Calculated properties

According to vdW-DF2, AlMeCl2 adsorbed on bare CoSi2(111), ending in a Si-Co-Si trilayer (associative (non-dissociative) adsorption at 0.91 nm⁻²) (remark: not checked against measurements; counts from the monomer, though the vapour can be largely dimers; at best metastable, as a reacted form is lower in r2SCAN+rVV10) has an adsorption energy (negative if bound) of -0.49 eV.